Ga2TeSe (space group P63mc); rev-vdW-DF2; mean electron mass: 0.09 m_e